DFT results

crystal  system  theory  remark  Ir 4f7/2 binding energy (referenced to the Fermi level, calibrated to one measured line) [eV]  Ir 4f7/2 binding energy shift relative to the substrate peak [eV]
pristine Ir(111)  surface Ir atom (bonded to 9 Ir, and to N of the adsorbate; 0.2 Å above the adsorbate-free surface's top heavy atom) beside intact adsorbed NF3, coverage 0.98 × 10¹⁴ cm⁻²  RPBE ΔSCF on r²SCAN+rVV10 geometries  its lab check passed, but had no case like this; at best metastable, as a reacted form is lower  60.77  -0.04